Computed values

crystal  symmetry  case  method  d_min(Rh–Rh) [Å]  shortest Rh–Si distance [Å]  d_min(Si–Si) [Å]
RhSi  Pnma, no. 62  randomly placed Rh vacancies, 24% of Rh sites, equivalent to 12.0 per 100 total lattice sites  DFT (PBEsol)  2.77  2.28  2.38